Q: What does r²SCAN give for Mg2ZnBN3 (P63/mmc)?
A: The mean atomic volume is 12.1 Å³ per atom.

Q: What does r2SCAN+rVV10 give for Ti2Se3S3 (Pm)?
A: The mean atomic volume is 20.4 Å³ per atom.

Q: What does r2SCAN+rVV10 give for BaSr11Al4O16F4 (P422)?
A: The mean atomic volume is 14.1 Å³ per atom.

Q: What does revTPSS give for Zr3HfN4 (P-3m1)?
A: The mean atomic volume is 11.9 Å³ per atom.

Task: estimate the r²SCAN result for ZrHfC2 (P4/mmm).
Answer: mean atomic volume 12.8 Å³ per atom

Task: estimate the r²SCAN result for Ga9Ag2Er3 (Immm).
Answer: mean atomic volume 18.5 Å³ per atom

Q: What does r²SCAN give for InCd3Li6 (P21/m)?
A: The mean atomic volume is 18.1 Å³ per atom.

Q: What does r²SCAN give for pyrite-type ZnO2?
A: The mean atomic volume is 9.6 Å³ per atom.